Formula & Space group & System & Functional & Remark & Result \\
\hline
amorphous SiO2 with 4.1 OH per nm² & - & reaction O-H* + HfCp(NMe2)3 → O-Hf(C5H5)(NMe2)2* + HNMe2 (HfCp(NMe2)3 = (cyclopentadienyl)tris(dimethylamido)hafnium) at a full inhibitor layer of 1,2,4-triazole (bound by triazole + OH* → C2H2N3* + H2O; 3.4 per nm²), 1.45 nm² cell & optB88-vdW//r2SCAN+rVV10 & not checked against measurements; a spectator ligand has slipped on or left its metal; one patch of a glass that a learned potential made; the slab has a lower form & reaction energy from the separated reactants to the adsorbed products -0.08 eV \\
MoHCp adsorbed on Mo(321) & - & - & r2SCAN+rVV10//rev-vdW-DF2 & the same calculation in rev-vdW-DF2 missed its lab check & formation energy, ΔE$_{form}$, using solid Mo, CH$_4$ gas and H$_2$ gas as references 3.45 eV \\
free-standing (010) slab of nonpolar orthorhombic (Pbcn) HfO$_2$ with 6 cation layers & - & indices based on a 4.9 × 5.7 × 5.2 Å unit cell, bare surfaces & one-shot HSE06 on r2SCAN+rVV10 orbitals and geometries & not checked against measurements; the k-mesh can miss a band edge & E$_{vac}$ − E$_{VBM}$ averaged over both surfaces 8.08 eV; E$_{ea}$ averaged over the two sides 2.17 eV; calculated energy band gap (counting any surface states) 5.9 eV \\
rhombohedral ZnInGaO$_4$ & R3m, #160 & point defect Nb$_{\mathrm{Ga}}$, at the chemical-potential limit giving the lowest formation energy, Δμ(Nb) = -2.75 eV, Δμ(Ga) = -0.8 eV (elemental references) & r2SCAN with HSE06 band edges & not checked against measurements & formation energy at the VBM for charge state +2 -4.34 eV; formation energy (E$_F$ = E$_g$/2) -1.31 eV \\
an isolated pair of neutral Ni and Hg atoms & - & lowest electronic state found & scalar-relativistic r2SCAN & - & energy of the highest occupied orbital at an internuclear distance of 2.4 Å -4.17 eV \\
cubic CoSi & P2$_1$3, #198 & Si–vacancy pair on the Co sublattice & r²SCAN & this method missed its lab check on diffusion in compounds & effective defect formation energy in the stoichiometric compound at 300 °C 4.89 eV \\
bare ruthenium(0001) & - & trichloro(cyclopentadienyl)hafnium adsorbed on a full inhibitor layer of (dimethylamino)trimethylsilane (bound by SiMe3(NMe2) → SiC5H14N* + ½ H2; 1.9 per nm²), less one molecule per cell,, simulation cell cross-section 1.57 nm² & rev-vdW-DF2//r2SCAN+rVV10 & not checked against measurements & adsorption energy for molecular (undissociated) adsorption, negative if favorable -2.38 eV \\
β-Si$_3$N$_4$(0001) with 6.0 NH$_2$/nm² and 6.0 NH/nm² & - & band of the antisymmetric Si-N stretch of NH bonded to two Si (one mode per cell) at the reacting site after the step N-H* + Si(nPr)Cl3 → N-Si(nPr)Cl2* + HCl, supercell cross-section 1.5 nm² & r2SCAN+rVV10 & not checked against measurements; the product may have lower forms & surface-normal component of the infrared intensity per cell 110 km/mol \\